ZrTiGe2 (P4/mmm) was studied in LDA, where its formation energy equals -0.7 eV atom⁻¹.
Within revPBE, CsCu4Se3 (P4/mmm) is found to have a formation energy of -0.3 eV atom⁻¹.
ZrSiO4 (P21) was studied in PBEsol, where its formation energy equals -3.0 eV atom⁻¹. Measurements on ZrSiO4 (tetragonal, I41/amd) find a formation enthalpy of -486.4 kcal/mol, or -3.515 eV/atom (298 K).
Cs2SeBr6 (Fm-3m) was studied in PET-OMAD-S (machine-learned potential), where its formation energy equals -1.1 eV atom⁻¹.